Computed values

In-Zn-O in the amorphous phase (In:Zn at. ratio 1:5), O atom (bonded to 2 In and 2 Zn at 1.96 to 2.20 Å), non-defective cell, melt-quench realization 4 by HSE06 on r²SCAN geometries (remark: such values missed their lab check; a learned potential made the glass; the sign means little, as η is near 1) => quadrupole coupling C_Q of ¹⁷O -2.80 MHz
amorphous In-Ga-Zn-O (In:Ga:Zn = 2:1:2), O atom (bonded to 1 Ga and 3 Zn; 3.43 Å from the defect) at an O vacancy (charge +2; the missing O was bonded to 1 In, 1 Ga and 2 Zn; nearest metals Ga at 2.1 Å, Zn at 2.4 Å, In at 2.6 Å, Zn at 2.8 Å and In at 3.1 Å) by LAK on r²SCAN geometries (remark: such values missed their lab check; a learned potential made the glass; includes a lasting rearrangement of the glass) => quadrupole coupling C_Q of ¹⁷O 1.40 MHz
amorphous InGaZnO4, O atom (bonded to 1 In, 2 Ga and 1 Zn; 2.65 Å from the defect) at an O vacancy holding one H (charge -1; as H on metal; the missing O was bonded to 2 In and 1 Zn; nearest metals In at 1.8 Å, In at 1.9 Å, Zn at 2.2 Å, Ga at 2.8 Å and Ga at 3.0 Å) by HSE06 on r²SCAN geometries (remark: such values missed their lab check; a learned potential made the glass; the structure isn't a minimum in HSE06; it may ionize in a larger cell; metals trap two of the electrons, and in HSE06 such forms are almost never as stable as charge +1) => quadrupole coupling C_Q of ¹⁷O -1.98 MHz
Ga-Zn-O in the amorphous phase (Ga:Zn at. ratio 1:5), O atom (bonded to 1 Ga and 3 Zn; 3.34 Å from the defect) at interstitial H (charge -1; as H on metal; nearest metals Zn at 1.6 Å, Zn at 1.7 Å, Zn at 2.8 Å, Zn at 3.1 Å and Zn at 3.2 Å) by r²SCAN (remark: such values missed their lab check; a learned potential made the glass; usually not the lowest form at this charge; includes a lasting rearrangement of the glass; the sign means little, as η is near 1) => quadrupole coupling C_Q of ¹⁷O 2.89 MHz, field-gradient asymmetry η 0.97
In-Ga-O in the amorphous phase (In:Ga at. ratio 2:1), O atom (bonded to 4 In; 2.78 Å from the defect) at interstitial H (charge -1; as H on metal; nearest metals Ga at 1.7 Å, In at 1.9 Å, In at 2.9 Å, In at 3.2 Å and Ga at 3.6 Å) by r²SCAN (remark: such values missed their lab check; a learned potential made the glass; usually not the lowest form at this charge) => quadrupole coupling C_Q of ¹⁷O 2.22 MHz, field-gradient asymmetry η 0.20
amorphous In-Ga-Zn-O (In:Ga:Zn = 2:3:1), O atom (bonded to 2 In and 1 Ga; 3.46 Å from the defect) at interstitial H (charge +1; as a hydroxyl; nearest metals Zn at 2.5 Å, Ga at 2.6 Å, In at 2.6 Å, In at 2.7 Å and In at 2.7 Å) by r²SCAN (remark: such values missed their lab check; a learned potential made the glass) => quadrupole coupling C_Q of ¹⁷O 6.41 MHz, field-gradient asymmetry η 0.11
amorphous In-Ga-Zn-O (In:Ga:Zn = 3:1:1), O atom (bonded to 3 In and 1 Zn; to 2 In and 1 Zn without the defect; 1.91 Å from the defect) at an O vacancy with one H 3.6 Å away (charge -1; as H on metal; the missing O was bonded to 2 In and 1 Zn; the metals nearest to the vacant site are In at 1.6 Å, In at 2.1 Å, In at 2.2 Å, Zn at 2.6 Å and Zn at 3.1 Å) by LAK on r²SCAN geometries (remark: such values missed their lab check; a learned potential made the glass; it may ionize in a larger cell; metals trap two of the electrons, and in HSE06 such forms are almost never as stable as charge +1) => quadrupole coupling C_Q of ¹⁷O 3.50 MHz
In-Ga-O in the amorphous phase (In:Ga at. ratio 3:1), O atom (bonded to 4 In at 2.10 to 2.33 Å), non-defective cell, melt-quench realization 7 by r²SCAN (remark: such values missed their lab check; a learned potential made the glass) => quadrupole coupling C_Q of ¹⁷O -2.69 MHz, field-gradient asymmetry η 0.39
a-Ga2O3, O atom (neighbours Ga at 1.85 Å (which has 4 O), Ga at 1.87 Å (4 O), Ga at 1.95 Å (5 O); 3.12 Å from the defect) at an O vacancy (charge 0; the missing O was bonded to 3 Ga; nearest metals Ga at 1.6 Å, Ga at 1.7 Å, Ga at 1.8 Å, Ga at 3.2 Å and Ga at 3.4 Å) by r²SCAN (remark: such values missed their lab check; a learned potential made the glass) => quadrupole coupling C_Q of ¹⁷O 6.21 MHz, field-gradient asymmetry η 0.32
amorphous In-Ga-Zn-O (In:Ga:Zn = 3:1:2), O atom (bonded to 3 In and 1 Ga; 2.97 Å from the defect) at an O vacancy with one H 4.4 Å away (charge -1; as H on metal; the missing O was bonded to 3 In; the metals nearest to the vacant site are In at 1.5 Å, In at 2.2 Å, Ga at 2.5 Å, In at 2.7 Å and In at 3.5 Å) by r²SCAN (remark: such values missed their lab check; a learned potential made the glass; it may ionize in a larger cell; metals trap two of the electrons, and in HSE06 such forms are almost never as stable as charge +1; includes a lasting rearrangement of the glass) => quadrupole coupling C_Q of ¹⁷O 2.63 MHz, field-gradient asymmetry η 0.33
amorphous In-Ga-Zn-O (In:Ga:Zn = 1:1:2), O atom (bonded to 1 In, 1 Ga and 2 Zn; 2.76 Å from the defect) at two interstitial H from a split H2 (charge 0; as one H on metal and a hydroxyl; the metals nearest to either H are Zn at 1.6 Å, Zn at 2.5 Å, In at 2.6 Å, In at 2.6 Å and In at 2.8 Å) by r²SCAN (remark: such values missed their lab check; a learned potential made the glass) => quadrupole coupling C_Q of ¹⁷O -2.75 MHz, field-gradient asymmetry η 0.89
Ga-Zn-O in the amorphous phase (Ga:Zn at. ratio 2:1), O atom (bonded to 1 Ga and 2 Zn; 3.58 Å from the defect) at interstitial H (charge +1; as a hydroxyl; nearest metals Ga at 2.4 Å, Zn at 2.4 Å, Ga at 2.6 Å, Ga at 3.1 Å and Ga at 3.3 Å) by r²SCAN (remark: such values missed their lab check; a learned potential made the glass) => quadrupole coupling C_Q of ¹⁷O 5.37 MHz, field-gradient asymmetry η 0.59
amorphous In-Ga-Zn-O (In:Ga:Zn = 4:1:1), O atom (neighbours Ga at 1.83 Å (which has 4 O), In at 2.08 Å (6 O), In at 2.12 Å (5 O); 2.74 Å from the defect) at interstitial H (charge -1; as H on metal; nearest metals Zn at 1.6 Å, In at 2.4 Å, Ga at 2.9 Å, In at 3.0 Å and In at 3.0 Å) by LAK on r²SCAN geometries (remark: such values missed their lab check; a learned potential made the glass; usually not the lowest form at this charge) => quadrupole coupling C_Q of ¹⁷O 5.00 MHz, field-gradient asymmetry η 0.74
In-Zn-O in the amorphous phase (In:Zn at. ratio 1:2), O atom (bonded to 2 In and 2 Zn at 1.99 to 2.29 Å), non-defective cell, melt-quench realization 6 by HSE06 on r²SCAN geometries (remark: such values missed their lab check; a learned potential made the glass; the sign means little, as η is near 1) => quadrupole coupling C_Q of ¹⁷O 0.94 MHz
In-Ga-O in the amorphous phase (In:Ga at. ratio 1:2), O atom (bonded to 2 In and 2 Ga; 3.02 Å from the defect) at interstitial H (charge +1; as a hydroxyl; nearest metals Ga at 2.4 Å, In at 2.6 Å, In at 2.7 Å, In at 3.0 Å and Ga at 3.1 Å) by r²SCAN (remark: such values missed their lab check; a learned potential made the glass) => quadrupole coupling C_Q of ¹⁷O 3.16 MHz, field-gradient asymmetry η 0.40
In-Ga-O in the amorphous phase (In:Ga at. ratio 1:1), O atom (bonded to 1 In and 3 Ga; to 1 In and 2 Ga without the defect; 3.08 Å from the defect) at interstitial H (charge -1; as a hydroxyl; nearest metals Ga at 2.4 Å, In at 2.5 Å, In at 2.6 Å, Ga at 3.1 Å and In at 3.2 Å) by LAK on r²SCAN geometries (remark: such values missed their lab check; a learned potential made the glass; metals trap two of the electrons, and in HSE06 such forms are almost never as stable as charge +1; includes a lasting rearrangement of the glass) => quadrupole coupling C_Q of ¹⁷O 1.53 MHz
amorphous In2O3, O atom (bonded to 3 In; 3.05 Å from the defect) at an O vacancy holding one H (charge +1; as H on metal; the missing O was bonded to 4 In; nearest metals In at 2.0 Å, In at 2.3 Å, In at 2.4 Å, In at 2.8 Å and In at 4.0 Å) by HSE06 on r²SCAN geometries (remark: such values missed their lab check; a learned potential made the glass) => quadrupole coupling C_Q of ¹⁷O 4.22 MHz
amorphous In-Ga-Zn-O (In:Ga:Zn = 1:4:1), O atom (bonded to 3 Ga and 1 Zn at 1.88 to 2.15 Å), non-defective cell, melt-quench realization 8 by HSE06 on r²SCAN geometries (remark: such values missed their lab check; a learned potential made the glass) => quadrupole coupling C_Q of ¹⁷O -3.95 MHz
In-Zn-O in the amorphous phase (In:Zn at. ratio 1:3), O atom (bonded to 2 In and 1 Zn; 3.81 Å from the defect) at interstitial H (charge -1; as a hydroxyl; nearest metals Zn at 2.3 Å, Zn at 2.4 Å, Zn at 2.4 Å, In at 2.7 Å and Zn at 2.8 Å) by LAK on r²SCAN geometries (remark: such values missed their lab check; a learned potential made the glass; it may ionize in a larger cell; metals trap two of the electrons, and in HSE06 such forms are almost never as stable as charge +1; includes a lasting rearrangement of the glass) => quadrupole coupling C_Q of ¹⁷O -3.70 MHz
amorphous In-Ga-Zn oxide (In:Ga:Zn = 10:1:1), O atom (bonded to 3 In and 1 Zn; 3.63 Å from the defect) at an O vacancy holding two H (charge +2; as one H on metal and a hydroxyl; the missing O was bonded to 2 In and 1 Ga; nearest metals Ga at 1.8 Å, In at 2.0 Å, In at 2.3 Å, In at 3.2 Å and In at 3.5 Å) by LAK on r²SCAN geometries (remark: such values missed their lab check; a learned potential made the glass) => quadrupole coupling C_Q of ¹⁷O -3.92 MHz
amorphous In-Ga-Zn-O (In:Ga:Zn = 3:2:1), O atom (bonded to 1 In, 1 Ga and 1 Zn at 1.83 to 2.25 Å), non-defective cell, melt-quench realization 4 by r²SCAN (remark: such values missed their lab check; a learned potential made the glass) => quadrupole coupling C_Q of ¹⁷O 5.19 MHz, field-gradient asymmetry η 0.51
Ga-Zn-O in the amorphous phase (Ga:Zn at. ratio 1:1), O atom (bonded to 1 Ga and 2 Zn; 2.93 Å from the defect) at an O vacancy holding one H (charge -1; as H on metal; the missing O was bonded to 2 Ga and 1 Zn; nearest metals Zn at 1.7 Å, Ga at 1.9 Å, Zn at 2.5 Å, Zn at 3.0 Å and Ga at 3.1 Å) by HSE06 on r²SCAN geometries (remark: such values missed their lab check; a learned potential made the glass; metals trap two of the electrons; includes a lasting rearrangement of the glass; the sign means little, as η is near 1) => quadrupole coupling C_Q of ¹⁷O 4.55 MHz
Ga-Zn-O in the amorphous phase (Ga:Zn at. ratio 1:2), O atom (bonded to 2 Ga and 1 Zn; 3.29 Å from the defect) at an O vacancy (charge 0; the missing O was bonded to 1 Ga and 3 Zn; nearest metals Zn at 1.4 Å, Ga at 1.7 Å, Zn at 2.5 Å, Zn at 2.7 Å and Zn at 2.8 Å) by LAK on r²SCAN geometries (remark: such values missed their lab check; a learned potential made the glass) => quadrupole coupling C_Q of ¹⁷O 4.11 MHz
amorphous In-Ga-Zn-O (In:Ga:Zn = 1:3:6), O atom (bonded to 4 Zn at 1.97 to 2.07 Å), non-defective cell, melt-quench realization 7 by HSE06 on r²SCAN geometries (remark: such values missed their lab check; a learned potential made the glass) => quadrupole coupling C_Q of ¹⁷O 2.05 MHz